[r2SCAN] rhombohedral Ti3PtN (R-3c, rhombohedral): formation energy = -1.4 eV/atom
[HSE06] rhombohedral InSb3S6 (R3m, rhombohedral): calculated band-gap energy = 1.0 eV
[Boltzmann transport with scattering in proportion to the density of states (r2SCAN's bands fitted to HSE06's, with spin-orbit coupling)] tetragonal Ag2ZnSnTe4 (I-4, tetragonal), temperature: 900, bands: hse06: Seebeck coefficient S at 900 K and zero doping for a scattering rate proportional to the density of states = -351 uV/K
[r2SCAN] D03 Ta3W (Fm-3m), (111) surface: specific surface energy = 3.2 J/m2
[Boltzmann equation in the hybrid HSE06] orthorhombic ZnSO4 (Cmcm, orthorhombic): proportion of κ_lat carried by interband phonon tunnelling at room temperature in HSE06 = 19.2 %, HSE06 Boltzmann-transport lattice thermal conductivity anisotropy (highest/lowest direction) at room temperature = 1.39, smallest principal value of the HSE06 BTE lattice thermal conductivity tensor at room temperature = 1.57 W/m·K, mean relative phonon linewidth at room temperature (HSE06) = 6.2 %, average lattice thermal conductivity at room temperature from the Boltzmann transport equation (HSE06) = 1.85 W/m·K
[r2SCAN] Pd6GaAl (P4/mmm), (112) surface: specific surface energy = 1.3 J/m2
[HSE06] rock-salt BaTe (Fm-3m): calculated band-gap energy = 2.4 eV
[r2SCAN+rVV10] monoclinic Rb2InTe2 (P21/c, monoclinic): theoretical density = 4.08 g cm⁻³, energy above the convex hull of competing phases = 49 meV/atom, energy of cohesion = 2.81 eV/atom
[r2SCAN] LaCoSi3 (I4mm), (100) surface, no spin: E_vac − EF = 3.9 eV
[r2SCAN+U+rVV10 with independent particles and r2SCAN+U+rVV10's gap] monoclinic MoOBr3 (P21/c, monoclinic): polarization-dependent absorption edge shift = 0.16 eV, IPA optical dielectric constant = 6.42
[r2SCAN+rVV10] cubic In4BiAs3 (P-43m, cubic): formation energy = -0.2 eV/atom
[r2SCAN+U] triclinic CaV3O8 (P-1, triclinic): V/N = 13 Å3/atom
[r2SCAN] monoclinic Pr2Ni (C2/m, monoclinic): formation energy = -0.2 eV/atom
[r2SCAN] rhombohedral Pt3Ag4 (R-3m, rhombohedral): net magnetic moment μ = 0.0 μ_B/atom
[r2SCAN] kyawthuite (BiSbO4) (C2/c, monoclinic), (100) facet: specific surface energy = 0.7 J/m2
[r2SCAN+rVV10] tetragonal In2BiSb (I-42d, tetragonal): theoretical density = 6.42 g cm⁻³, energy above the convex hull of competing phases = 2 meV/atom, energy of cohesion = 2.78 eV/atom, electronic density of states at the Fermi level N(EF) = 0.00 per eV per atom
[an index that was given by hand] orthorhombic MnIrSi (Pnma, orthorhombic), gap: HSE06, wavelength: 365, period: 100, width: 30, height: 150 (remark: with an index that was given by hand): polarization extinction ratio (PER) of the wire grid at 365 nm = 31.7 dB, WGP transmittance at 365 nm = 67 %, film n at 365 nm = 2.40, k_film(365 nm) = 3.12
[r2SCAN] hexagonal Ti4GaN2 (P63/mmc, hexagonal): formation energy = -1.4 eV/atom
[r2SCAN] tetragonal Ba4Sc3O10 (I4/mmm, tetragonal): theoretical density = 5.35 g cm⁻³, energy above the convex hull of competing phases = 91 meV/atom, energy of cohesion = 5.89 eV/atom, electronic density of states at the Fermi level N(EF) = 0.64 per eV per atom
[r2SCAN] orthorhombic CrVO4 (Cmcm, orthorhombic): theoretical density = 4.03 g cm⁻³, energy above the convex hull of competing phases = -4 meV/atom, energy of cohesion = 5.74 eV/atom
[r2SCAN] monoclinic K2MnCr2S6(010) surface (Cm, monoclinic): specific surface energy = 0.6 J/m2
[r2SCAN] rhombohedral Fe4Co3(10-14) surface (R-3m, rhombohedral): E_vac − EF = 4.1 eV
[the bands' velocities (r2SCAN, with PBEsol's spin-orbit correction)] monoclinic SrLa8Ir4 (C2/m, monoclinic): ωp (r2SCAN + SOC correction, if any) = 1.64 eV
[r2SCAN+rVV10] KLi2As (Pmmn): elastic shear modulus = 15 GPa, E-modulus = 37 GPa